DFT results

Task: estimate the r²SCAN result for TaCr (P6$_{3}$/mmc).
Answer: mean Bader charge (Ta) 0.29 e and mean Bader charge (Cr) -0.29 e

Task: estimate the r²SCAN result for Ca$_{3}$Mg$_{7}$Cu$_{4}$ (C2/m).
Answer: permittivity at 633 nm (ε1) -18 and permittivity at 633 nm (ε2) 7.5

Task: estimate the r²SCAN result for FeNi5Pt6 (Immm).
Answer: states at the Fermi level per eV per atom of its element (Fe 3d) 0.40, states at the Fermi level per eV per atom of its element (Ni 3d) 1.26 and states at the Fermi level per eV per atom of its element (Pt 5d) 0.47

Task: estimate the r2SCAN+U result for Ba$_{4}$Mn$_{3}$HfO$_{12}$ (R-3m).
Answer: electrons per atom (filled shells, Ba 5p) 5.9, band centre from the valence band top (filled shells, Ba 5p) -10.45 eV, electrons per atom (filled shells, Mn 3d) 4.8, band centre from the valence band top (filled shells, Mn 3d) -3.62 eV, electrons per atom (filled shells, Hf 5d) 1.9 and band centre from the valence band top (filled shells, Hf 5d) -3.01 eV

Q: What does r²SCAN give for Ca3MoO6 (C2/m)?
A: The nearest neighbours (Mo–O) is 1.92 Å and the nearest neighbours (Ca–O) is 2.26 Å.

Q: What does r²SCAN give for Cr$_{5}$Os (P4/mmm)?
A: The nearest neighbours (Cr–Cr) is 2.52 Å and the nearest neighbours (Cr–Os) is 2.62 Å.

Q: What does r²SCAN give for Ag$_{3}$Cu$_{4}$F$_{12}$ (I4/mmm)?
A: The formation energy is -1.61 eV/atom.

Q: What does r2SCAN+U give for ilmenite-type NiMnO$_{3}$?
A: The mean electron effective mass is 4.30 m_e.